{"formula": "CoRu5Sn6", "sg": "No. 12", "case": "+2.4% biaxial strain parallel to (001)", "xc": "HSE06 hybrid DFT", "remark": "doubtful: the reference from which the result counts may be unsound", "energy relative to the unstrained structure [meV atom⁻¹]": -10.86}
{"formula": "α-TiCr2", "case": "[111] axis strained uniaxially by +1.2%", "xc": "r2SCAN meta-GGA", "energy relative to the unstrained structure [meV atom⁻¹]": 1.255, "σ (uniaxial, tension positive) [GPa]": 2.681}
{"formula": "rhombohedral BaBiO3", "case": "[0001] axis strained uniaxially by -3%", "xc": "CHGNet 0.3.0 (machine-learned potential)", "energy relative to the unstrained structure [meV atom⁻¹]": 3.928, "σ (uniaxial, tension positive) [GPa]": -2.498}
{"formula": "A15 Cr3Rh", "sg": "No. 223", "case": "+0.5% biaxial strain parallel to (001)", "xc": "SevenNet-l3i5 (machine-learned potential)", "energy relative to the unstrained structure [meV atom⁻¹]": 0.829, "mean in-plane normal stress in the tension-positive convention [GPa]": 2.086}